DFT results

r²SCAN gives NaInH4 [I41/a] a formation enthalpy of -0.04 eV/atom.